Calculated properties

Formula; System; Theory; Remark; Result
a single Pt adatom on one layer of pseudomorphic Pt on W(110); -; RPBE; "not checked against measurements; the added element's arrangement is assumed"; activation energy for adatom hopping along the easiest direction 0.336 eV
B31 NiSi; vacancy-mediated Pd diffusion on the Ni sublattice, path: the lowest for long-range travel; r2SCAN meta-GGA; not checked against measurements; migration barrier 2.59 eV